Computed values

- rock-salt-structured MgO with 2 Ge-for-Mg substitutions and 2 Mg vacancies among 16 formula units, lowest arrangement found, stress-free, space group P4mm: PBEsol (remark: not checked against measurements) lowest zone-centre optical mode frequency (30-atom cell, LO–TO splitting neglected) 128 cm⁻¹, highest long-wavelength optical phonon frequency (30-atom cell, no longitudinal-transverse splitting) 645 cm⁻¹